r2SCAN+rVV10 predicts that bilayer α-In2Se3-type In2S3 with both fourfold sides at the interface, sliding from AcBbA BcCaB to AcBbA CaAbC stacking (biaxially strained by -4%, stacking written from the bottom layer up, anion sites capitalized) (remark: not checked against measurements) has an absolute value of the vacuum potential step across an isolated α-In2Se3-type In2S3 layer held at this lattice of 1.691 V, a 2D elastic tensor component C11 of one layer of 109.4 N/m and a 2D elastic tensor component C12 of one layer of 47.2 N/m.